Calculated properties

r²SCAN gives FeHf5Te3 in Pnma a saturation magnetic polarisation J_s of 0.061 T and a spin polarization at the Fermi level of 9 %.
r²SCAN gives orthorhombic NaCu3F6 (sodium copper fluoride) in No. 65 a saturation magnetic polarisation J_s of 0.19 T and a spin polarization at the Fermi level of -100 %.